Calculated properties

B2 CoGa (space group Pm-3m) was studied in WC, where its DOS within ~0.2 eV of EF equals 0.707 states/eV per atom and its average electron speed at the Fermi level equals 2.475 10⁵ m/s.
NbTe4W (space group #187) was studied in DFT (PBE), where its DOS within ~0.2 eV of EF equals 0.577 states/eV per atom.
GeSbScTe4 (space group #160) was studied in DFT-LDA (remark: doubtful), where its DOS within ~0.2 eV of EF equals 0.078 states/eV per atom.
AgLiO (space group #123) (at 2.5 GPa) was studied in DFT-LDA, where its DOS within ~0.2 eV of EF equals 0.099 states/eV per atom.
Within DFT (PBEsol), CaO3Ta (space group #221) (-1.5% uniaxial strain along [110]) is found to have a DOS within ~0.2 eV of EF of 0.225 states/eV per atom, an energy relative to the unstrained structure of 0.816 meV/atom and a σ_uniaxial (tensile > 0) of -1.320 GPa.
Within DFT (PBE), CHf2N2Ti (space group #164) is found to have a DOS within ~0.2 eV of EF of 0.333 states/eV per atom.
Within vdW-DF-cx, Ga2Mn3N2V3 (space group #115) is found to have a DOS within ~0.2 eV of EF of 0.845 states/eV per atom, a degree of spin polarisation around EF of -2.63 % and a maximum atom-resolved spin moment of 2.076 Bohr magnetons.
Within rev-vdW-DF2, MoTaTe4 (space group #187) (+2% biaxial strain in the (0001) plane, other dimensions held) is found to have a DOS within ~0.2 eV of EF of 0.536 states/eV per atom and an average in-plane stress (σxx + σyy)/2 (tensile > 0) of 2.752 GPa.
As2CuGaRb (space group #115) was studied in r²SCAN+SOC (remark: doubtful), where its DOS within ~0.2 eV of EF equals 0.193 states/eV per atom.
Within RPBE, CNNbV (space group #123) (+2.4% biaxial strain in the (001) plane) is found to have a DOS within ~0.2 eV of EF of 0.620 states/eV per atom and an average electron speed at the Fermi level of 5.025 10⁵ m/s.
Within DFT (PBEsol), NaCl-type AsY (on the lattice of YP) is found to have a DOS within ~0.2 eV of EF of 0.120 states/eV per atom, a modulus of rigidity (Hill average) of 62.97 GPa, an isotropic Young's modulus in the Voigt–Reuss–Hill (VRH) scheme of 159.0 GPa, a C11 of 275.6 GPa, a C12 of 29.65 GPa and a C44 of 38.82 GPa.
Within DFT (PBEsol), Ti3Zn (space group Pmm2) is found to have a DOS within ~0.2 eV of EF of 1.036 states/eV per atom and an average electron speed at the Fermi level of 1.521 10⁵ m/s.